Computed values

Task: estimate the r2SCAN+SOC result for Lu substituting for In (site 1 of 3) in Pt3In2 [P63/mmc] (1 in 16).
Answer: ΔE_sub -1.7 eV